Computed values

r²SCAN run on VCu2TlO4 (P-421c, no. 114) finished: formation energy = -1.5 eV/atom
r²SCAN run on Li6Cd3As4 (R3m) finished: formation energy = -0.6 eV/atom
r²SCAN run on SnLi4 (R-3m, no. 166) finished: formation energy = -0.4 eV/atom
r²SCAN run on NpK2F8 (I4/mmm, no. 139) finished: formation energy = -3.2 eV/atom
r²SCAN run on CoFe3Ti4H (I4mm, no. 107) finished: formation energy = -0.3 eV/atom
HSE06 run on GaBaGeH (P3m1, no. 156) finished: formation energy = -0.6 eV/atom
r2SCAN+rVV10 run on Lu2Cs3Br9 (P-3m1, no. 164) finished: formation energy = -2.1 eV/atom
r2SCAN+rVV10 run on Ca3(CN2)Te2 (C2/m) finished: formation energy = -1.4 eV/atom